{"formula": "ruthenium", "sg": "P6_3/mmc, hexagonal", "case": "interstitial O at the coherent twin boundary on (10-12)", "xc": "r2SCAN", "remark": "not checked against measurements; may be too low, as whole planes slid", "minimum segregation energy over the fault sites (E_seg < 0 when bound) [eV]": -1.221}
{"formula": "I in place of one Si atom in the top plane of the Si-terminated MnP-type RhSi(011) surface", "case": "b < a < c setting, I relaxes off-site", "xc": "RPBE on rescaled rev-vdW-DF2 geometries", "remark": "the same calculation in rev-vdW-DF2 missed its lab check on pure metals; reference state: a whole plane shifted sideways, so it may depend on the slab's size", "energy of segregation from the corresponding site 4.2 Å deep to this site (negative if favorable) [eV]": -3.28}
{"formula": "rhodium", "sg": "Fm-3m, cubic", "case": "Y on Rh's site at the top of the slip by 1/6[11-2] on (111)", "xc": "r2SCAN", "remark": "not checked against measurements", "segregation energy at the site closest to the fault plane (negative = bound) [eV]": -0.305, "change in fault energy per 1% of sites, estimated for a dilute random solid solution [mJ/m²]": -21.2}
{"formula": "GaAs", "sg": "F-43m", "case": "Sb on As's site at the coherent twin boundary on (111), a rotation twin, charge 0", "xc": "HSE06 on r2SCAN geometries (VASP)", "remark": "not checked against measurements", "segregation energy at the site closest to the fault plane (negative = bound) [eV]": -0.016}
{"formula": "Si", "sg": "Fd-3m", "case": "In on Si's site at the intrinsic stacking fault on (111), charge -1", "xc": "PBEsol on rescaled r2SCAN geometries (VASP)", "remark": "not checked against measurements", "segregation energy at the site closest to the fault plane (negative = bound) [eV]": -0.100}
{"formula": "silicon carbide", "sg": "F-43m, cubic", "case": "P on C's site at the coherent twin boundary on (111), ortho-twin, in the +1 charge state", "xc": "PBEsol on r2SCAN geometries", "remark": "not checked against measurements", "dopant segregation energy at the site closest to the fault plane, taken from the side of the polar fault with the lower dopant energy, negative values meaning segregation is favored [eV]": 0.040, "dopant segregation energy at the most favorable site near the fault, taken from the side of the polar fault with the lower dopant energy, negative values meaning segregation is favored [eV]": -0.031}
{"formula": "platinum", "sg": "Fm-3m, cubic", "case": "interstitial H at the intrinsic stacking fault on (111)", "xc": "PBEsol on r2SCAN geometries", "remark": "not checked against measurements", "minimum segregation energy over the fault sites (E_seg < 0 when bound) [eV]": -0.109}
{"formula": "Mo in place of one Si atom in the top plane of the Si-terminated IrSi(011) surface", "case": "axes b < a < c", "xc": "rev-vdW-DF2", "remark": "this method missed its lab check on pure metals; reference state: a whole plane shifted sideways, so it may depend on the slab's size", "energy of segregation from the corresponding site 4.5 Å deep to this site (negative if favorable) [eV]": 0.56}
{"formula": "iridium", "sg": "Fm-3m, cubic", "case": "Ti on Ir's site at the top of the slip by 1/6[11-2] on (111)", "xc": "RPBE on r2SCAN geometries", "remark": "not checked against measurements", "segregation energy at the site closest to the fault plane (negative = bound) [eV]": 0.010, "segregation energy at the lowest-energy site near the fault (negative = bound) [eV]": -0.148}
{"formula": "Re", "sg": "P63/mmc", "case": "In on Re's site at the I2 stacking fault on (0001)", "xc": "RPBE on r2SCAN geometries", "remark": "not checked against measurements; the reference site may not be converged", "segregation energy at the site closest to the fault plane (negative = bound) [eV]": -0.101, "segregation energy at the lowest-energy site near the fault (negative = bound) [eV]": -0.092}
{"formula": "molybdenum", "sg": "Im-3m, cubic", "case": "In on Mo's site at the coherent twin boundary on (112)", "xc": "RPBE on r2SCAN geometries", "remark": "not checked against measurements", "segregation energy at the site closest to the fault plane (negative = bound) [eV]": -0.184, "segregation energy at the lowest-energy site near the fault (negative = bound) [eV]": -0.182}
{"formula": "aluminum nitride", "sg": "P6_3mc, hexagonal", "case": "N vacancy at the I2 stacking fault on (0001), net charge +1 e", "xc": "r2SCAN", "remark": "not checked against measurements", "dopant segregation energy at the site closest to the fault plane, taken from the side of the polar fault with the lower dopant energy, negative values meaning segregation is favored [eV]": 0.206, "dopant segregation energy at the most favorable site near the fault, taken from the side of the polar fault with the lower dopant energy, negative values meaning segregation is favored [eV]": 0.044}
{"formula": "TiN", "sg": "Fm-3m", "case": "Sc on Ti's site at the top of the slip by 1/2[1-10] on (110)", "xc": "RPBE on r2SCAN geometries", "remark": "not checked against measurements", "segregation energy at the site closest to the fault plane (negative = bound) [eV]": 0.186, "segregation energy at the lowest-energy site near the fault (negative = bound) [eV]": 0.039}
{"formula": "Ta substituting for one Co atom at a depth of 3.0 Å in Co/Si-terminated CoSi(100)", "xc": "rev-vdW-DF2", "remark": "this method missed its lab check on pure metals", "energy of segregation from the corresponding site 4.3 Å deep to this site (negative if favorable) [eV]": -0.56}
{"formula": "gallium nitride", "sg": "P6_3mc, hexagonal", "case": "B on Ga's site at the extrinsic stacking fault on (0001), net charge 0 e", "xc": "r2SCAN", "remark": "not checked against measurements", "segregation energy at the site closest to the fault plane (negative = bound) [eV]": -0.013, "segregation energy at the lowest-energy site near the fault (negative = bound) [eV]": -0.019, "change in fault energy per 1% of sites, estimated for a dilute random solid solution [mJ/m²]": -1.8}
{"formula": "gold", "sg": "Fm-3m, cubic", "case": "Ga on Au's site at the top of the slip by 1/6[11-2] on (111)", "xc": "r2SCAN", "remark": "not checked against measurements", "segregation energy at the site closest to the fault plane (negative = bound) [eV]": -0.048, "change in fault energy per 1% of sites, estimated for a dilute random solid solution [mJ/m²]": -3.1}
{"formula": "boron phosphide", "sg": "F-43m, cubic", "case": "Al on B's site at the coherent twin boundary on (111), ortho-twin, in the 0 charge state", "xc": "PBEsol on rescaled r2SCAN geometries (VASP)", "remark": "not checked against measurements", "segregation energy at the site closest to the fault plane (negative = bound) [eV]": -0.091, "segregation energy at the lowest-energy site near the fault (negative = bound) [eV]": -0.103}
{"formula": "aluminum", "sg": "Fm-3m, cubic", "case": "Ga on Al's site at the intrinsic stacking fault on (111)", "xc": "r2SCAN (VASP)", "remark": "not checked against measurements", "segregation energy at the site closest to the fault plane (negative = bound) [eV]": -0.030}
{"formula": "substitutional O on the Si site 0.6 Å below the Ni-terminated δ-Ni2Si(100) surface", "case": "indexed with b < a < c", "xc": "BEEF-vdW on rescaled rev-vdW-DF2 geometries", "remark": "the same calculation in rev-vdW-DF2 missed its lab check on pure metals", "energy of segregation from the corresponding site 3.5 Å deep to this site (negative if favorable) [eV]": -1.77}
{"formula": "InAs", "sg": "F-43m", "case": "Mg on In's site at the antiphase boundary on (110), after sliding sideways from the ideal structure, charge -1", "xc": "r2SCAN", "remark": "not checked against measurements", "segregation energy at the site closest to the fault plane (negative = bound) [eV]": 0.447, "segregation energy at the lowest-energy site near the fault (negative = bound) [eV]": -0.047}
{"formula": "C", "sg": "Fd-3m", "case": "Ga on C's site at the intrinsic stacking fault on (111), charge -1", "xc": "HSE06 on r2SCAN geometries (VASP)", "remark": "not checked against measurements", "segregation energy at the site closest to the fault plane (negative = bound) [eV]": -0.595}
{"formula": "aluminum antimonide", "sg": "F-43m, cubic", "case": "Y on Al's site at the intrinsic stacking fault on (111), net charge 0 e", "xc": "r2SCAN (VASP)", "remark": "not checked against measurements", "segregation energy at the site closest to the fault plane (negative = bound) [eV]": -0.133, "change in the fault energy per 1% of sites (of the Al sites, estimated for a dilute random solution) [mJ/m²]": -1.9}
{"formula": "copper", "sg": "Fm-3m, cubic", "case": "Zn on Cu's site at the top of the slip by 1/2[1-10] on (110)", "xc": "PBEsol on r2SCAN geometries", "remark": "not checked against measurements", "segregation energy at the site closest to the fault plane (negative = bound) [eV]": -0.062}
{"formula": "germanium", "sg": "Fd-3m, cubic", "case": "interstitial Li at the extrinsic stacking fault on (111), net charge +1 e", "xc": "HSE06 on r2SCAN geometries (VASP)", "remark": "not checked against measurements", "minimum segregation energy over sites in or beside the fault (negative for attraction) [eV]": -0.084}
{"formula": "InN", "sg": "P63mc", "case": "O on N's site at the I2 stacking fault on (0001), charge +1", "xc": "HSE06 on r2SCAN geometries", "remark": "not checked against measurements", "dopant segregation energy at the site closest to the fault plane, taken from the side of the polar fault with the lower dopant energy, negative values meaning segregation is favored [eV]": 0.082, "dopant segregation energy at the most favorable site near the fault, taken from the side of the polar fault with the lower dopant energy, negative values meaning segregation is favored [eV]": -0.006}
{"formula": "gallium phosphide", "sg": "F-43m, cubic", "case": "interstitial Na at the intrinsic stacking fault on (111), net charge +1 e", "xc": "PBEsol on rescaled r2SCAN geometries (VASP)", "remark": "not checked against measurements; uncertain by about 0.005 eV from the potential step across the fault", "minimum segregation energy over sites in the planar fault, for the side of the polar fault on which the defect has the lower energy, negative if bound to the fault [eV]": -0.529}
{"formula": "TiSi2", "sg": "Fddd", "case": "Hf on Ti's site at the stacking fault on (001), with a shift of 1/4[110], axes b < a < c", "xc": "r2SCAN", "remark": "not checked against measurements", "segregation energy at the site closest to the fault plane (negative = bound) [eV]": -0.044, "segregation energy at the lowest-energy site near the fault (negative = bound) [eV]": -0.063}
{"formula": "WSi2", "sg": "I4/mmm", "case": "In on Si's site at the stacking fault on (110), with a shift of 1/4[1-11]", "xc": "r2SCAN", "remark": "not checked against measurements", "segregation energy at the site closest to the fault plane (negative = bound) [eV]": -0.077}
{"formula": "Ag", "sg": "Fm-3m", "case": "Ag vacancy at the intrinsic stacking fault on (111)", "xc": "PBEsol on rescaled r2SCAN geometries (VASP)", "remark": "not checked against measurements", "segregation energy at the site closest to the fault plane (negative = bound) [eV]": 0.001}
{"formula": "nickel monoaluminide", "sg": "Pm-3m, cubic", "case": "Pt on Al's site at the antiphase boundary on (110), shift vector 1/2[1-11], laterally offset from the ideal fault structure", "xc": "RPBE on r2SCAN geometries", "remark": "not checked against measurements; the reference site may not be converged", "segregation energy at the site closest to the fault plane (negative = bound) [eV]": -0.272}
{"formula": "IrAl", "sg": "Pm-3m, cubic", "case": "Ru on Ir's site at the antiphase boundary on (110), shift vector 1/2[1-11], laterally offset from the ideal fault structure", "xc": "RPBE on r2SCAN geometries", "remark": "not checked against measurements", "segregation energy at the site closest to the fault plane (negative = bound) [eV]": 0.721, "segregation energy at the lowest-energy site near the fault (negative = bound) [eV]": 0.213}
{"formula": "P_Nb in NbSi2(10-12) (Si-terminated, site depth 1.2 Å)", "case": "phosphorus relaxes away from the ideal site", "xc": "rev-vdW-DF2", "remark": "this method missed its lab check on pure metals; reference state: metastable, as a structure with a displaced host atom lies lower", "energy of segregation from the corresponding site 4.1 Å deep to this site (negative if favorable) [eV]": -1.86}